Calculated properties

Calculations on Al2PAs (P-4m2, No. 115) (under an applied pressure of 4 GPa) with r2SCAN meta-GGA yield a cell volume per atom of 21 Å³/atom.
Calculations on Al5P3As2 (Imm2) with PET-OMAD-S (machine-learned potential) yield a cell volume per atom of 21 Å³/atom.
With revTPSS, we obtain for HfZrZn2 (Fm-3m, No. 225) a cell volume per atom of 17 Å³/atom.
Calculations on TaAu (P4/mmm, No. 123) ((3,3) superlattice) with DFT-LDA yield a cell volume per atom of 17 Å³/atom.